rhombohedral double perovskite Ba2BiTaO6 by DFT-PBE → me* 0.49 m_e